Calculated properties

## gallium(III) nitride, manganese at the gallium position next to interstitial beryllium, charge +2, spin 2, about Cs symmetry, nucleus: N with 1 Mn at 1.93 Å and 3 Ga at 1.97 to 1.98 Å, 1.93 Å from the atom with the most spin
PBEsol on HSE06 geometries results
isotropic part of the nitrogen-14 hyperfine tensor: -1.96 MHz
¹⁴N dipolar HFCC A_dip (A∥ = A_iso + 2A_dip): -1.14 MHz
C_Q(¹⁴N): 0.81 MHz
Voronoi spin population of the atom: -0.005 electrons

## clean Cu(111) + 9.1 S/nm², recoil ejection of S from the surface, S recoil perpendicular to and away from the surface, outermost site, 3 S–Cu surface bonds, cell area 0.66 nm², 0 K
r2SCAN+rVV10 on r2SCAN geometries results
remark: the same calculation in r2SCAN missed its lab check on differences between elements' cohesive energies
unrelaxed removal energy of neutral S (all atoms fixed): 6.22 eV

## amorphous oxide with a metal composition of In:Ga:Zn = 3:1:2, O atom (bonded to 4 In; 2.61 Å from the defect) at an O vacancy with one H 2.3 Å away (charge -1; as H on metal; the missing O was bonded to 3 In and 1 Ga; the metals nearest to the vacant site are Ga at 1.8 Å, In at 2.1 Å, In at 2.3 Å, In at 2.7 Å and Zn at 3.0 Å)
LAK on r2SCAN geometries results
remark: such values missed their lab check; a learned potential made the glass; the structure isn't a minimum in HSE06; it may ionize in a larger cell; metals trap two of the electrons, and in HSE06 such forms are almost never as stable as charge +1
¹⁷O C_Q: 1.33 MHz

## amorphous oxide with a metal composition of In:Ga:Zn = 1:3:6, O atom (bonded to 1 In, 1 Ga and 2 Zn; 3.21 Å from the defect) at an O vacancy (charge 0; the missing O was bonded to 2 Ga and 1 Zn; nearest metals Ga at 1.0 Å, Ga at 2.0 Å, Zn at 2.4 Å, Zn at 3.1 Å and Zn at 3.6 Å)
HSE06 on r2SCAN geometries results
remark: such values missed their lab check; a learned potential made the glass; the sign means little, as η is near 1
¹⁷O C_Q: 2.94 MHz